Simulation summary

Formula	Symmetry	System	Method	Remark	Result
β-Si3N4(0001) with 6.0 NH2 and 6.0 NH per nm²	-	etch step (*N)SiF3 + COF2(g) → *N(COF) + SiF4(g) (COF2 breaking the last Si-N back bond; once the site has reacted with 2 HF; the site also has a dative bond), 1.50 nm² cell	RPBE//r2SCAN+rVV10	r2SCAN+rVV10 missed its lab check on barriers; a higher saddle may lie on the way; a lower path may exist; other bonds change too; the reference surface relaxed to a lower form; the saddle covers only a later part of the step	barrier height ΔE‡ above the adsorbed pre-reaction complex 2.66 eV; transition-state energy relative to the separated reactants 2.74 eV; overall activation barrier including desorption (largest uphill energy difference from any state to a later one) 2.74 eV
layered hexagonal Zn₀.₆₇Mg₀.₃₃O (flatness imposed) with an Se content of 4.17% on the anion sublattice	-	0 GPa, Zn₃₂Mg₁₆O₄₆Se₂ quasirandom supercell, single configuration	HSE06 on r2SCAN+rVV10 geometries	not checked against measurements	valence band edge relative to the wurtzite VBM, with levels aligned at the anions 0.29 eV; E_CBM − E_CBM(wurtzite), aligned at the anions 0.09 eV
monoclinic HfO2	P21/c	La on Hf's site next to Zr on Hf's site, charge 0, spin 1/2, about C1 symmetry, nucleus: Hf with 7 O at 2.03 to 2.22 Å, 3.12 Å from the atom with the most spin	DD-PBE0 on HSE06 geometries	-	net unpaired spin inside the atomic Voronoi polyhedron -0.004 electrons
gas-phase dissociative ionization e⁻ + GeCl2(NEtMe) → GeCl2⁺ + NEtMe + 2 e⁻	-	-	CCSD(T)//ωB97X-D3(BJ)	not checked against measurements	Eth (thermochemical, 0 K) 11.44 eV
ZB GaN containing 4.17% strontium and 4.17% silicon (cation basis)	-	0 GPa, Ga₄₄Sr₂Si₂N₄₈ quasirandom supercell, single configuration	r2SCAN+rVV10	-	mean Ga charge state from Bader partitioning, positive for electron loss 1.65 e; mean Si charge state from Bader partitioning, positive for electron loss 3.13 e; mean Sr charge state from Bader partitioning, positive for electron loss 1.41 e; mean N charge state from Bader partitioning, positive for electron loss -1.70 e
the reaction Rh(EtCp)(CO)2* → Rh(EtCp)(CO)* + CO* on Rh(111) precovered with 5.7 NH per nm²	-	1.57 nm² cell	harmonic transition-state theory on r2SCAN+rVV10//rev-vdW-DF2	the same calculation in rev-vdW-DF2 missed its lab check on clean surfaces' barriers; the slab's lower magnetic state isn't used; may be too fast, as any rise to the separated fragments isn't counted	200 °C forward rate constant, log10(k/s⁻¹) 11.3; 300 °C forward rate constant, log10(k/s⁻¹) 11.6; 400 °C forward rate constant, log10(k/s⁻¹) 11.8; log10 of the reactive sticking coefficient at 300 °C, neglecting site blocking by the layer 0.0
fcc Al(111)/TaN(111)/fcc Al(111) junction with 7 atomic layers of N-terminated rock-salt TaN	-	bottom-to-top order, 16:13:16 commensurate interface supercell (surface cells per layer), max. strain 0.5%, layer-to-layer twist of close-packed rows 14°, then 14°, top and bottom electrodes aligned	LAK + Landauer transport	the same calculation in r2SCAN missed its lab check on sharp joins of pure metals; an idealized interface; a form of nearly equal energy has another resistance; a layer is distorted or partly rebuilt	areal resistance 13.6 fΩ m²; area-normalized Landauer conductance 0.06963 ×10¹⁵ S/m²
α-cristobalite SiO2(101) with 4.9 single silanols per nm²	-	reaction O-H* + Si2Cl6 + NH3 → O-Si(SiCl3)Cl2* + NH3·HCl (first ligand exchange; SiCl3 = trichlorosilyl), 1.63 nm² cell	r2SCAN+rVV10	the saddle covers only part of the step	TS bond length of the new Si-O bond 2.49 Å; TS bond length of the scissile O-H bond 1.12 Å; TS bond length of the scissile Si-Cl bond 2.06 Å
the gas-phase ligand exchange Sb(N(CH3)2)3 + Zn(C2H5)2 → Sb(N(CH3)2)2(C2H5) + Zn(N(CH3)2)(C2H5)	-	-	PW6B95-D3(BJ)//ωB97X-D3(BJ)	not checked against measurements	ΔH‡(298 K) relative to separated reactants on the singlet surface 35.6 kJ/mol
rhombohedral YOF	R-3m	interstitial Pd	HSE	a lower state may be missing; less sure for a partly filled d or f shell; a charge may not be stable; the carriers may be the host's own; the host's gap may be too narrow; this method missed its lab check	(4+/3+) thermodynamic transition level above the valence band edge 1.07 eV; (4+/3+) thermodynamic transition level below the conduction band edge 5.57 eV
β-Ga₂O₃:P (C2/m, [P] = 6.3×10²⁰ cm⁻³, on 1.67% of Ga sites)	-	dopants: neutral and periodic, site neighbors: 4 O, lattice: undoped r2SCAN, site symmetry: m, SOC: off	r²SCAN	not checked against measurements	shift of the valence band maximum on doping, referenced to the host atomic cores -0.024 eV; spectral weight retained by the valence band edge 94 %; P character of the VBM 0.0 %; change in CBM energy due to doping, with the host atom cores as reference -0.071 eV; spectral weight retained by the conduction band edge 99 %; atom-projected weight of P at the conduction band edge EC 0.5 %
reactant complex of the gas-phase oxidative addition Ru(Me-amd)2(CO) + Si2H6 → Ru(Me-amd)2(SiH3)2(CO)	-	singlet; Me-amd: N,N'-dimethylacetamidinate	PBE0-D3(BJ)//ωB97X-D3(BJ)	not checked against measurements	enthalpy minus the summed enthalpies of the isolated reactants, all at 298 K -107.7 kJ/mol
Mo	Im-3m	Cl_Mo–Cl_Mo defect pair, 108 sites, pair separation 2.78 Å, site-to-site distance 2.73 Å, zero shared host neighbours	r²SCAN	this method missed its lab check on indium's pairs in Cu and Ag	Eb (positive if bound) 1.095 eV
diffusion of the B interstitial or interstitialcy along the Σ5 (210)[001] symmetric tilt grain boundary in diamond-cubic Si	-	charge +1	DD-PBE0	not checked against measurements; no finite-size charge correction	migration energy barrier in the [001] direction 1.01 eV; migration energy barrier in the [1-20] direction 1.12 eV; lowest-direction migration energy relative to bulk 0.19 eV
SiC	F-43m	Sn dopant on the Si sublattice at the C-core Lomer dislocation (pure edge), Burgers vector 1/2⟨110⟩, line along ⟨110⟩, glide plane (001), core structure: 5/7 ring, one defect per 12.3 Å of line	r²SCAN	the crystal between the cell's cores is strongly sheared	nearest-neighbor distance of Sn in bulk, q = 0 2.09 Å; Löwdin partial charge of Sn in the bulk for the 0 charge state 1.09 e; V_rel in bulk (charge state 0) 9.6 Å³
ZrSiO4	I41/amd	Al on Si's site next to F on O's site, in its lowest form at each charge	HSEsol	not checked against measurements	algebraically smallest eigenvalue of Pij, the elastic dipole tensor, in the 0 charge state (positive if the crystal expands) 2.1 eV; intermediate eigenvalue of the elastic dipole tensor in charge state 0 (positive for lattice expansion) 6.3 eV; elastic dipole tensor, max. principal value (q = 0, > 0 for expansion) 11.7 eV
Al(C₂H₅)Cl* on Al/Ru-terminated RuAl(110)	-	-	rev-vdW-DF2	this method missed its lab check	E_form using solid Al and CH₄, HCl and H₂ gases as references -1.60 eV
amorphous Ga-Zn oxide (Ga:Zn = 5:1)	-	Ga atom (bonded to 5 O; 2.85 Å from the defect) at interstitial H (charge +1; as a hydroxyl; nearest metals Ga at 2.4 Å, Ga at 2.5 Å, Ga at 2.9 Å, Ga at 3.1 Å and Zn at 3.3 Å)	LAK on r2SCAN geometries	such values missed their lab check; a learned potential made the glass	⁷¹Ga QCC (C_Q) 23.3 MHz
a 6-layer stack of BN in Ab Bc Ca Bc Ca Ab stacking	-	sites lettered from the bottom, anions in capitals	rev-vdW-DF2 with spin-orbit coupling	not checked against measurements	layer-resolved VBM weight (layer 6, numbered bottom to top) 0.00 %; M-valley conduction band edge Ec relative to the vacuum level on the upper side -1.582 eV; wavefunction weight on layer 1 from the bottom at the conduction band edge Ec 0.00 %; wavefunction weight on layer 2 from the bottom at the conduction band edge Ec 1 %; wavefunction weight on layer 3 from the bottom at the conduction band edge Ec 10 %; wavefunction weight on layer 4 from the bottom at the conduction band edge Ec 20 %
pristine anatase TiO₂(001)	-	etch step HF(g) → F (on 1 Ti) + H (on 1 O), with the surface's Ti-O parted (HF splitting its H-F bond, starting over Ti and O), 1.28 nm^2 surface supercell	r2SCAN+rVV10	not checked against measurements; no saddle was found; the surface is metastable, as it has a lower form	activation energy from the initial state 0.00 eV
freestanding ZrO₂ membrane with (-111) faces and 6 cation layers, derived from the monoclinic P21/c polymorph	-	adsorbate-free, 1 Ca substituted for Zr and 1 O removed per 44 Å² cell, Ca at the film center	PBEsol on r2SCAN+rVV10 geometries	not checked against measurements	dopant solution energy per Ca atom, rock-salt CaO consumed and monoclinic ZrO₂ released 1.348 eV per Ca; magnitude of the dopant-induced change in the vacuum potential step across the slab 0.07 eV
vacant O site in amorphous In–Hf–Zn oxide (In:Hf:Zn = 3:1:2)	-	-	HSE	a learned potential made the glass; not checked against measurements	site-to-site standard deviation of the minimum single-hop vacancy migration barrier, q = +2 0.29 eV
wurtzite AlN	-	hafnium-for-aluminum substitution paired with a titanium-for-aluminum substitution, charge -1, spin 3/2, about C1 symmetry, nucleus: Al with 4 N at 1.80 to 1.91 Å, 3.2 Å from the atom with the most spin	HSE	the ground state is unsure; the isotropic part lacks core polarization	isotropic component of the aluminum-27 hyperfine interaction 17.2 MHz; b(²⁷Al) = (A∥ − A_iso)/2 1.03 MHz
O out-diffusion at the stepped Ru(10-15) surface	-	least tightly bound of 5 adsorbed O per cell (4.9 per nm²), returning to its most stable surface site from its most stable site up to 2.15 Å below, with the others kept on the surface	rev-vdW-DF2	not checked against measurements	overall classical barrier height (ZPE excluded) 0.08 eV; change in the energy barrier on including zero-point energy -0.02 eV; pre-exponential factor at 300 °C 6.5e+12 s⁻¹